## Cs4(CN)Br3 (space group R3m, #160)
r2SCAN results
shear modulus: 5 GPa
Young's modulus: 13 GPa

## Zr8MnRu3O2 (space group R-3m, #166)
r2SCAN results
shear modulus: 76 GPa
Young's modulus: 197 GPa